{"formula": "AgNiGaF6", "sg": "P-31c", "xc": "r2SCAN+U", "B/G ratio": 3.17, "P-wave velocity V_P [km/s]": 4.20, "shear wave velocity [km/s]": 1.98, "average acoustic velocity [km/s]": 2.23, "Debye temperature T_D [K]": 278, "lower limit of lattice thermal conductivity [W m⁻¹ K⁻¹]": 0.80}
{"formula": "tetragonal Au2Pd5Te", "sg": "I4/mmm", "xc": "r2SCAN", "remark": "metallic, and in good metals electrons carry most of the heat", "B/G ratio": 5.70, "P-wave velocity V_P [km/s]": 3.82, "shear wave velocity [km/s]": 1.44, "average acoustic velocity [km/s]": 1.64, "Debye temperature T_D [K]": 192, "lower limit of lattice thermal conductivity [W m⁻¹ K⁻¹]": 0.58}
{"formula": "monoclinic B2BaO5Zn", "sg": "C2", "xc": "r2SCAN", "B/G ratio": 2.45, "P-wave velocity V_P [km/s]": 4.70, "shear wave velocity [km/s]": 2.42, "average acoustic velocity [km/s]": 2.71, "Debye temperature T_D [K]": 341, "lower limit of lattice thermal conductivity [W m⁻¹ K⁻¹]": 0.95}
{"formula": "MgVPt6", "sg": "P4/mmm", "xc": "r2SCAN", "remark": "metallic, and in good metals electrons carry most of the heat", "B/G ratio": 2.23, "P-wave velocity V_P [km/s]": 4.61, "shear wave velocity [km/s]": 2.44, "average acoustic velocity [km/s]": 2.73, "Debye temperature T_D [K]": 330, "lower limit of lattice thermal conductivity [W m⁻¹ K⁻¹]": 0.87}
{"formula": "monoclinic Al2Cl8V", "sg": "C2/c", "xc": "r2SCAN+U+rVV10", "B/G ratio": 1.69, "P-wave velocity V_P [km/s]": 3.10, "shear wave velocity [km/s]": 1.79, "average acoustic velocity [km/s]": 1.98, "Debye temperature T_D [K]": 202, "lower limit of lattice thermal conductivity [W m⁻¹ K⁻¹]": 0.43}
{"formula": "Fe6ZnP4", "sg": "Amm2", "xc": "r2SCAN", "remark": "metallic, and in good metals electrons carry most of the heat", "B/G ratio": 1.70, "P-wave velocity V_P [km/s]": 5.71, "shear wave velocity [km/s]": 3.28, "average acoustic velocity [km/s]": 3.64, "Debye temperature T_D [K]": 476, "lower limit of lattice thermal conductivity [W m⁻¹ K⁻¹]": 1.3}
{"formula": "orthorhombic In2Ir2MgRhY3", "sg": "Amm2", "xc": "r2SCAN", "remark": "metallic, and in good metals electrons carry most of the heat", "B/G ratio": 3.08, "P-wave velocity V_P [km/s]": 4.16, "shear wave velocity [km/s]": 1.98, "average acoustic velocity [km/s]": 2.22, "Debye temperature T_D [K]": 240, "lower limit of lattice thermal conductivity [W m⁻¹ K⁻¹]": 0.59}
{"formula": "ureyite (CrNaO6Si2)", "xc": "r2SCAN+U", "B/G ratio": 1.66, "P-wave velocity V_P [km/s]": 8.18, "shear wave velocity [km/s]": 4.73, "average acoustic velocity [km/s]": 5.25, "Debye temperature T_D [K]": 713, "lower limit of lattice thermal conductivity [W m⁻¹ K⁻¹]": 2.0}
{"formula": "SrLa2SnN4", "sg": "Cmcm", "xc": "r2SCAN", "B/G ratio": 2.37, "P-wave velocity V_P [km/s]": 5.08, "shear wave velocity [km/s]": 2.64, "average acoustic velocity [km/s]": 2.96, "Debye temperature T_D [K]": 334, "lower limit of lattice thermal conductivity [W m⁻¹ K⁻¹]": 0.83}
{"formula": "monoclinic RhSi2Sr", "sg": "P21/m", "xc": "r2SCAN", "remark": "metallic, and in good metals electrons carry most of the heat", "B/G ratio": 1.72, "P-wave velocity V_P [km/s]": 5.83, "shear wave velocity [km/s]": 3.33, "average acoustic velocity [km/s]": 3.71, "Debye temperature T_D [K]": 411, "lower limit of lattice thermal conductivity [W m⁻¹ K⁻¹]": 0.97}
{"formula": "La3AuO6", "sg": "P2/m", "xc": "r2SCAN", "B/G ratio": 2.73, "P-wave velocity V_P [km/s]": 4.90, "shear wave velocity [km/s]": 2.43, "average acoustic velocity [km/s]": 2.73, "Debye temperature T_D [K]": 325, "lower limit of lattice thermal conductivity [W m⁻¹ K⁻¹]": 0.87}
{"formula": "monoclinic CaIrO6Sr2", "sg": "P21/c", "xc": "r2SCAN", "B/G ratio": 2.13, "P-wave velocity V_P [km/s]": 5.78, "shear wave velocity [km/s]": 3.11, "average acoustic velocity [km/s]": 3.47, "Debye temperature T_D [K]": 431, "lower limit of lattice thermal conductivity [W m⁻¹ K⁻¹]": 1.2}
{"formula": "monoclinic Bi4MnTe7", "sg": "C2/m", "xc": "r2SCAN+rVV10", "B/G ratio": 1.90, "P-wave velocity V_P [km/s]": 2.73, "shear wave velocity [km/s]": 1.52, "average acoustic velocity [km/s]": 1.69, "Debye temperature T_D [K]": 156, "lower limit of lattice thermal conductivity [W m⁻¹ K⁻¹]": 0.31}
{"formula": "C7H11MnN5O7", "sg": "P-1", "xc": "r2SCAN+rVV10", "B/G ratio": 2.77, "P-wave velocity V_P [km/s]": 4.13, "shear wave velocity [km/s]": 2.04, "average acoustic velocity [km/s]": 2.29, "Debye temperature T_D [K]": 323, "lower limit of lattice thermal conductivity [W m⁻¹ K⁻¹]": 1.0}
{"formula": "rhombohedral In4O8SrY", "sg": "R3m", "xc": "r2SCAN", "remark": "metallic, and in good metals electrons carry most of the heat", "B/G ratio": 3.68, "P-wave velocity V_P [km/s]": 5.37, "shear wave velocity [km/s]": 2.40, "average acoustic velocity [km/s]": 2.71, "Debye temperature T_D [K]": 326, "lower limit of lattice thermal conductivity [W m⁻¹ K⁻¹]": 0.93}
{"formula": "Lu4Al2O9", "sg": "P21/c", "xc": "r2SCAN", "B/G ratio": 2.00, "P-wave velocity V_P [km/s]": 5.72, "shear wave velocity [km/s]": 3.14, "average acoustic velocity [km/s]": 3.50, "Debye temperature T_D [K]": 444, "lower limit of lattice thermal conductivity [W m⁻¹ K⁻¹]": 1.2}
{"formula": "monoclinic Co2O10P3", "sg": "C2/c", "xc": "r2SCAN+U", "B/G ratio": 2.12, "P-wave velocity V_P [km/s]": 5.61, "shear wave velocity [km/s]": 3.02, "average acoustic velocity [km/s]": 3.37, "Debye temperature T_D [K]": 406, "lower limit of lattice thermal conductivity [W m⁻¹ K⁻¹]": 1.1}
{"formula": "triclinic CFeO7S", "sg": "P-1", "xc": "r2SCAN+U+rVV10", "B/G ratio": 1.68, "P-wave velocity V_P [km/s]": 4.11, "shear wave velocity [km/s]": 2.37, "average acoustic velocity [km/s]": 2.63, "Debye temperature T_D [K]": 339, "lower limit of lattice thermal conductivity [W m⁻¹ K⁻¹]": 0.92}
{"formula": "Sc3OsC4", "sg": "C2/m", "xc": "r2SCAN", "remark": "metallic, and in good metals electrons carry most of the heat", "B/G ratio": 1.54, "P-wave velocity V_P [km/s]": 7.50, "shear wave velocity [km/s]": 4.42, "average acoustic velocity [km/s]": 4.90, "Debye temperature T_D [K]": 645, "lower limit of lattice thermal conductivity [W m⁻¹ K⁻¹]": 1.8}
{"formula": "MFM-300(V(IV)) (C16H6O10V2)", "xc": "r2SCAN+rVV10", "B/G ratio": 3.06, "P-wave velocity V_P [km/s]": 7.34, "shear wave velocity [km/s]": 3.50, "average acoustic velocity [km/s]": 3.94, "Debye temperature T_D [K]": 435, "lower limit of lattice thermal conductivity [W m⁻¹ K⁻¹]": 1.1}
{"formula": "trigonal BaGeIrO6", "sg": "P312", "xc": "r2SCAN", "B/G ratio": 2.45, "P-wave velocity V_P [km/s]": 5.10, "shear wave velocity [km/s]": 2.62, "average acoustic velocity [km/s]": 2.94, "Debye temperature T_D [K]": 358, "lower limit of lattice thermal conductivity [W m⁻¹ K⁻¹]": 0.96}
{"formula": "orthorhombic Al3Zn3Zr2", "sg": "Pmmm", "xc": "r2SCAN", "remark": "metallic, and in good metals electrons carry most of the heat", "B/G ratio": 1.33, "P-wave velocity V_P [km/s]": 6.21, "shear wave velocity [km/s]": 3.80, "average acoustic velocity [km/s]": 4.20, "Debye temperature T_D [K]": 490, "lower limit of lattice thermal conductivity [W m⁻¹ K⁻¹]": 1.2}
{"formula": "monoclinic Ba3MoO6", "sg": "C2/m", "xc": "r2SCAN", "B/G ratio": 4.32, "P-wave velocity V_P [km/s]": 4.66, "shear wave velocity [km/s]": 1.96, "average acoustic velocity [km/s]": 2.22, "Debye temperature T_D [K]": 257, "lower limit of lattice thermal conductivity [W m⁻¹ K⁻¹]": 0.73}
{"formula": "triclinic Mg4MnN4", "sg": "P-1", "xc": "r2SCAN", "B/G ratio": 2.20, "P-wave velocity V_P [km/s]": 7.97, "shear wave velocity [km/s]": 4.24, "average acoustic velocity [km/s]": 4.74, "Debye temperature T_D [K]": 627, "lower limit of lattice thermal conductivity [W m⁻¹ K⁻¹]": 1.8}